With DFT-r2SCAN, we obtain for the (12-35) surface plane of Nb-W compound NbW4 (R-3m) a surface formation energy of 3.6 J/m².
Calculations on the (103) surface of SbAsSe3 (Pnma) with r2SCAN+rVV10 yield a surface formation energy of 0.3 J/m².
Calculations on the (100) surface of Er6Cu16Al7 (Fm-3m) with DFT-r2SCAN yield a surface formation energy of 1.6 J/m².
With DFT-r2SCAN, we obtain for the (110) surface plane of Sr-Ag-Ga compound SrAg2Ga (Pnma) a surface formation energy of 0.7 J/m².
Calculations on the (110) surface plane of scandium sulfide Sc2S (P4/nmm) with r2SCAN+rVV10 yield a surface formation energy of 1.1 J/m².
Calculations on the (001) surface plane of Sc4TeS2 (Cmcm) with r2SCAN+rVV10 yield a surface formation energy of 1.1 J/m².
With DFT-PBEsol, we obtain for the (112) surface plane of Ce-Zr-In compound CeZrIn6 (P4/mmm) a surface formation energy of 0.8 J/m².
Calculations on the (12-32) surface plane of potassium magnesium fluoride K4MgF6 (R-3c) with r2SCAN+rVV10 yield a surface formation energy of 0.5 J/m².